Calculated properties

Cs5RbBr6 in P2/m
functional: DFT (PBE)
mean distance from the Br site to its first shell of neighbours: 3.967 Å

CsCrBr3 (cesium chromium tribromide) in No. 12
functional: DFT (PBEsol)
mean distance from the Br site to its first shell of neighbours: 2.601 Å

rhombohedral CsGeBr3 in R3m
functional: DFT (PBEsol)
remark: doubtful
mean distance from the Br site to its first shell of neighbours: 2.616 Å